MoTa<sub>2</sub>W(110) (space group #99), slab thickness = 4.5 Å by r2SCAN meta-GGA -> work function 4.62 eV
HfO<sub>6</sub>PtSr<sub>2</sub> (space group #12), V<sub>Sr</sub><sup>0</sup> defect, calculated in a cell of 30 atoms by DD-RSH-CAM (remark: doubtful: the run may have ended in a false, metastable or unconverged electronic or spin state) -> calculated widest gap near the Fermi level 3.331 eV, calculated gap between filled and empty levels 0.000 eV
GeIn<sub>4</sub>Se<sub>8</sub>Sn (space group #160), V<sub>In</sub><sup>0</sup> defect (6-fold site), calculated in a cell of 28 atoms by r2SCAN meta-GGA -> density of states within about 0.4 eV of the Fermi level 0.210 states/eV per atom
In<sub>3</sub>Ni<sub>2</sub>(11-20) (space group #164), slab thickness = 4.4 Å by SevenNet-0 (machine-learned potential) -> surface energy 0.68 J/m²
Ca<sub>2</sub>Se<sub>4</sub>Sn(010) (space group #55), slab thickness = 5.8 Å by HSE06 hybrid DFT -> mean distance to the nearest neighbour 2.734 Å, distance between the film's outermost nuclei 4.743 Å, shortest distance between two atoms 2.622 Å
CrSe<sub>6</sub>Ta<sub>2</sub> (space group #12), 2D sheet, layer number N = 1 by HSE06 hybrid DFT (remark: doubtful: it includes the strain energy of another functional's geometry) -> formation energy -0.85 eV per atom
monoclinic Cu<sub>2</sub>S<sub>3</sub>Si, Ga<sub>Si</sub> defect, 1 of 6 replaced by SevenNet-0 (machine-learned potential) -> substitution energy -0.35 eV
AlCoIrMn(110) (space group #216), slab thickness = 8.3 Å by HSE06 hybrid DFT -> calculated band gap 0.00 eV
AlMn<sub>2</sub>Si(100) (space group #139), slab thickness = 3.7 Å by PBEsol+SOC -> work function 4.48 eV
LaMgSn (space group #194), Ag<sub>Mg</sub> defect, 1 of 12 replaced by DFT-LDA (remark: doubtful: it includes the strain energy of another functional's geometry) -> substitution energy 0.02 eV
K<sub>2</sub>O (space group #136) by LMBJ -> calculated band gap 4.86 eV
LaSb<sub>2</sub> (space group #14) by DFT (PBEsol) -> volume 29.3 Å³ per atom
H<sub>4</sub>PtSr(001) (space group #71), slab thickness = 3.5 Å by WC -> ionization energy 5.78 eV
Al<sub>2</sub>AsIn<sub>2</sub>Sb<sub>3</sub> (space group #156) by HSE06 hybrid DFT -> electron effective mass 0.06 electron masses
Mo<sub>2</sub>Nb<sub>3</sub>W, film, in (001) orientation,, slab thickness ca. 14 Å, Miller indices {110} in the underlying cubic lattice, Ta substitution at the outermost Mo positions by MS0 -> work function 4.66 eV
Ge<sub>4</sub>STe<sub>3</sub> (space group #8), V<sub>S</sub><sup>0</sup> defect (site 1 of 2), 32-atom simulation cell, with respect to the elemental phases by HSE06 hybrid DFT -> formation energy 1.62 eV
Ge<sub>2</sub>Pt<sub>4</sub>Sr<sub>3</sub> (space group #12), K<sub>Sr</sub> defect (12-fold site), 1 of 9 replaced by HSE03 -> density of states within about 0.4 eV of the Fermi level 0.373 states/eV per atom
GeLu<sub>4</sub>O<sub>14</sub>Sn<sub>3</sub> (space group #166) by DFT (PBEsol) -> formation energy -2.66 eV per atom
Au5Ag6Cu (space group Immm), (001) surface, 18.1 Å film by DFT (PBEsol) -> work function 4.80 eV
GaOSc<sub>3</sub> (space group #63) by HISS -> calculated band gap 0.00 eV
AgAu<sub>2</sub>Zn(11-20) (space group #166), slab thickness = 5.8 Å by DFT-LDA (remark: doubtful: it includes the strain energy of another functional's geometry) -> surface energy 1.67 J/m²
M'-type DyO<sub>4</sub>Ta(010), slab thickness = 10.9 Å by DFT (PBEsol) (remark: not the ground state) -> magnetic moment 0.83 μB per atom
Al<sub>3</sub>PdRh<sub>2</sub>Zr<sub>3</sub>(10-10) (space group #189), slab thickness = 18.5 Å by r2SCAN+SOC -> work function 3.86 eV
S<sub>6</sub>SeSn<sub>4</sub>Te (space group #8), Ga<sub>Sn</sub> defect (next to 5 S and 1 Te), 1 of 8 replaced by r2SCAN+rVV10 (remark: doubtful: it includes the strain energy of another functional's geometry) -> substitution energy 0.54 eV